Simulation summary

compound & space group & system & method & remark & isotropic ²⁹Si hyperfine coupling a [MHz] & axial ²⁹Si hyperfine coupling b (A∥ = a + 2b) [MHz] \\
\hline
4H-SiC & P6$_3$mc & nearest-neighbor As$_{Si}$–H$_{i}$ pair, 4H polytype, charge +1, spin 1/2, on the quasi-cubic site of Si, about Cs symmetry, nucleus: Si with 4 C at 1.87 Å and 1 H at 1.94 Å, 3.26 Å from the atom with the most spin & PBEsol on HSE06 geometries & this charge is never the stable one; the isotropic part lacks core polarization & -42.3 & -2.58 \\